Simulation summary

Task: estimate the DFT (PBEsol) result for BiSbSc$_2$ [No. 194].
Answer: compression modulus 68 GPa

Q: What does MACE-MPA-0+D3(BJ) (machine-learned potential) give for Ba$_3$O$_9$Y$_4$ [No. 148]?
A: The compression modulus is 106 GPa.

Task: estimate the MACE-MPA-0 (machine-learned potential) result for CGe$_4$Si [No. 156].
Answer: compression modulus 81 GPa

Q: What does DFT (PBEsol) give for Be$_4$O$_3$S [No. 8]?
A: The compression modulus is 155 GPa.

Task: estimate the PET-OMAD-S (machine-learned potential) result for LiGeP [R3m].
Answer: compression modulus 45 GPa

Q: What does MACE-MPA-0 (machine-learned potential) give for La$_2$MgSr [No. 225]?
A: The compression modulus is 21 GPa.

Q: What does HSE12 give for Ag$_2$BC$_2$ [No. 139]?
A: The compression modulus is 62 GPa.

Q: What does DFT (PBEsol) give for IrYZn [No. 63]?
A: The compression modulus is 130 GPa.

Task: estimate the optPBE-vdW result for MgScPtZn [F-43m].
Answer: compression modulus 96 GPa

Q: What does DFT (PBEsol) give for BaPd2Au [R-3m]?
A: The compression modulus is 61 GPa.

Q: What does PET-MAD-S 1.6 (machine-learned potential) give for ordered HgS$_{0.4}$Se$_{0.6}$ [No. 44]?
A: The compression modulus is 49 GPa.

Task: estimate the PET-MAD-S 1.6 (machine-learned potential) result for In$_4$Lu$_3$Sc [No. 139].
Answer: compression modulus 56 GPa